Computed values

| Compound | Space group | System | Theory | Work function [eV] |
|---|---|---|---|---|
| (110) Fe₄Co₃Pd surface | I4₁/amd | 4.1 Å slab | r²SCAN | 4.66 |
| (001) La₈Al₂Ge surface | C2/m | 13.4 Å slab | r²SCAN | 2.70 |